LDA gives cubic rocksalt (B1) GaN with zinc and tin substituting 12.5% and 12.5% of the cations, respectively (stress-free, one quasi-random Ga36Zn6Sn6N48 cell) (remark: the same calculation in r2SCAN+rVV10 missed its lab check) an energy relative to the wurtzite phase of 726.1 meV per formula unit.
HSE06 on r2SCAN+rVV10 geometries predicts that layered hexagonal (held flat) GaN with Mg on 4.17% of the cation sites and Sn on 4.17% of the cation sites (stress-free, one quasi-random Ga44Mg2Sn2N48 cell) (remark: not checked against measurements) has an energy relative to the wurtzite phase of 452.1 meV per formula unit.
PBEsol gives oxygen-deficient layered hexagonal ZnO (no buckling allowed) with Na at a cation fraction of 4.17% compensated by vacancies at 2.08% of the oxygen positions (stress-free, one quasi-random Zn46Na2O47 cell) (remark: not checked against measurements) an energy relative to the wurtzite phase of 98.2 meV per formula unit.
PBEsol gives layered hexagonal (held flat) AlN with Mg on 4.17% of the cation sites and Ge on 4.17% of the cation sites (stress-free, one quasi-random Al44Mg2Ge2N48 cell) (remark: not checked against measurements) an energy relative to the wurtzite phase of 195.0 meV per formula unit.
LDA gives rock salt Zn0.67Mg0.33O with S on 4.17% of the anion sites (stress-free, one quasi-random Zn32Mg16O46S2 cell) (remark: the same calculation in r2SCAN+rVV10 missed its lab check) an energy relative to the wurtzite phase of 92.6 meV per formula unit.
PBEsol predicts that Sc-doped rocksalt Zn0.67Mg0.33O with Sc on 12.5% of cation sites and charge-compensating cation vacancies on 6.25% (stress-free, one quasi-random Zn23Mg16Sc6O48 cell) (remark: the same calculation in r2SCAN+rVV10 missed its lab check) has an energy relative to the wurtzite phase of -88.5 meV per formula unit.
r2SCAN+rVV10 predicts that layered hexagonal Zn0.67Mg0.33O, held flat, with La substituted on 8.33% of cation sites and 4.17% of cation sites left vacant for charge compensation (stress-free, one quasi-random Zn26Mg16La4O48 cell) (remark: not checked against measurements) has an energy relative to the wurtzite phase of 72.6 meV per formula unit.
r2SCAN predicts that Sr-Ti codoped zincblende GaN with 25% and 25% of the cations replaced, respectively (stress-free, one quasi-random Ga24Sr12Ti12N48 cell) (remark: not checked against measurements) has an energy relative to the wurtzite phase of 132.3 meV per formula unit.
LDA gives zinc blende Zn0.67Mg0.33O with In on 4.17% of the cation sites and compensating vacancies on 2.08% of the cation sites (stress-free, one quasi-random Zn29Mg16In2O48 cell) (remark: not checked against measurements) an energy relative to the wurtzite phase of 37.0 meV per formula unit.
r2SCAN predicts that Sr-Ti codoped zincblende AlN with 12.5% and 12.5% of the cations replaced, respectively (stress-free, one quasi-random Al36Sr6Ti6N48 cell) (remark: not checked against measurements) has an energy relative to the wurtzite phase of 63.5 meV per formula unit.
r2SCAN gives Zn-Hf co-doped h-BN-like Al0.67Sc0.33N (8.33% Zn, 8.33% Hf of cation sites), constrained to be planar (stress-free, one quasi-random Al24Sc16Hf4Zn4N48 cell) (remark: not checked against measurements) an energy relative to the wurtzite phase of 55.6 meV per formula unit.
LDA predicts that rock salt AlN with Sr on 8.33% of the cation sites and Ti on 8.33% of the cation sites (stress-free, one quasi-random Al40Sr4Ti4N48 cell) (remark: the same calculation in r2SCAN+rVV10 missed its lab check) has an energy relative to the wurtzite phase of 269.8 meV per formula unit.
r2SCAN+rVV10 predicts that zinc-blende-type ZnO alloyed with Ga, with cation-site fractions of 12.5% Ga and 6.25% compensating vacancies (stress-free, one quasi-random Zn39Ga6O48 cell) (remark: not checked against measurements) has an energy relative to the wurtzite phase of 26.2 meV per formula unit.
r2SCAN gives Ca-Sn codoped zincblende AlN with 25% and 25% of the cations replaced, respectively (stress-free, one quasi-random Al24Ca12Sn12N48 cell) (remark: not checked against measurements) an energy relative to the wurtzite phase of 75.1 meV per formula unit.
HSE06 on r2SCAN+rVV10 geometries predicts that Mg-W co-doped h-BN-like GaN (6.25% Mg, 2.08% W of cation sites), constrained to be planar (stress-free, one quasi-random Ga44Mg3WN48 cell) (remark: not checked against measurements) has an energy relative to the wurtzite phase of 415.7 meV per formula unit.